DFT results

alpha-cristobalite SiO₂ (101) surface carrying 4.9 × 10¹⁴ single silanols/cm², band of the umbrella of SiH3 bonded to O (mixed with the Si-O stretch of O bonded to Hf and Si; one mode per cell) at the reacting site after the step Hf-O-H* + SiH3(NiPr2) → Hf-O-SiH3* + HNiPr2 (earlier: HfCl4 binds at O-H and loses Cl as HCl, then H2O replaces the grafted group's Cl with OH, releasing HCl (three times)), 1.6 nm² surface cell by r2SCAN+rVV10 (remark: not checked against measurements; the product may have lower forms) → out-of-plane IR intensity per cell 580 km/mol
Si(100)-(2×1), with one OH and one H on each dimer, and every OH on the same side of the row, band of the antisymmetric C-H stretch of CH3 bonded to N (the higher in wavenumber of 2 such; 2 modes per cell) at the reacting site after the step O-H* + Hf(NEtMe)4 → O-Hf(NEtMe)3* + HNEtMe, 1.2 nm² cell by DFT-PBEsol (remark: not checked against measurements; the product may have lower forms) → out-of-plane IR intensity per cell 0.6 km/mol